Calculated properties

HfO2 (space group Pca21), La on Hf's site next to Ta on Hf's site, charge +1, spin 1/2, about C1 symmetry, nucleus: O with 3 Hf at 2.03 to 2.15 Å, 4.54 Å from the atom with the most spin / HSE (remark: a lower, rearranged state exists; the electron may be partly the host's own) / smallest-magnitude principal value of the ¹⁷O hyperfine tensor 0.52 MHz / oxygen-17 hyperfine interaction tensor eigenvalue with the middle absolute value 0.60 MHz / largest-magnitude principal value of the ¹⁷O hyperfine tensor -10.2 MHz / core spin-polarisation contribution to A_iso(¹⁷O) 2.93 MHz
NH2/NH-terminated β-Si3N4(0001) with 6.0 NH2 nm⁻² and 6.0 NH nm⁻², N atom (in a molecule with no bond to the surface; bonded to 2 N; accepting an H bond from N) of intact adsorbed benzotriazole, surface coverage 0.67 nm⁻² / r2SCAN on r2SCAN+rVV10 geometries / Bader charge on N in the ground state -0.09 e / Bader charge on N in the core-hole state, including the charge of the hole -0.37 e / increase in the adsorbate's Bader electron population with the core hole (an overestimate of the charge transfer) 0.09
SiC (space group P63mc), 6H polytype, pure shear stress on the (0001) plane in the [2-1-10] direction / r²SCAN / true shear stress τ at γ = 1.4% 2.46 GPa / true shear stress τ at γ = 3.5% 6.11 GPa / true shear stress τ at γ = 7% 12.0 GPa / true shear stress τ at γ = 10.5% 17.5 GPa / true shear stress τ at γ = 14% 22.4 GPa / true shear stress τ at γ = 17.5% 26.6 GPa
clean (110) surface of In0.5Ga0.5As, recoil ejection of In from the surface, kick 25° from the outward normal at a random open azimuth to the In atom with 3 In-As bonds to the surface, 0.71 Å below the highest atom, 1.46 nm² cell at 0 K, single trajectory after a 6.46 eV recoil / r2SCAN molecular dynamics / mag. moment on the In (atomic spheres, 19.12 fs) 0.00 Bohr magnetons / mag. moment on the In (atomic spheres, 37.14 fs) 0.00 Bohr magnetons / mag. moment on the In (atomic spheres, 57.15 fs) 0.10 Bohr magnetons / mag. moment on the In (atomic spheres, 82.14 fs) 0.03 Bohr magnetons / mag. moment on the In (atomic spheres, 104.88 fs) 0.02 Bohr magnetons / mag. moment on the In (atomic spheres, 129.34 fs) 0.01 Bohr magnetons